- amorphous Zn2SiO4, reaction Zn-O + H2O → Zn-OH + H-O of one molecule with one Zn-O bond, at one 1.93 Å bond picked for a low transition state, with the attacked Zn bonded to 4 O, and the leaving O to 1 Si and 2 Zn at angles of 107° and 117° to the bond, with the molecule beside it, before it reacts: r2SCAN+rVV10 (remark: a learned potential made the glass; other bonds change too) atoms-in-molecules (AIM) charge on the Zn undergoing attack 1.31 e, Bader charge q(O) of the leaving atom -1.48 e, Bader charge on the O atom of the molecule -1.30 e, Bader effective charge of the H atom that undergoes transfer 0.66 e
- In-Ga-Zn oxide (amorphous, 2:1:1 metal atomic ratio), Zn atom (bonded to 5 O; 3.12 Å from the defect) at an O vacancy (charge +2; the missing O was bonded to 2 In and 2 Ga; nearest metals In at 2.2 Å, In at 2.5 Å, Ga at 2.5 Å, Ga at 2.6 Å and In at 3.0 Å): LAK on r2SCAN geometries (remark: such values missed their lab check; a learned potential made the glass; includes a lasting rearrangement of the glass) C_Q(⁶⁷Zn) -20.0 MHz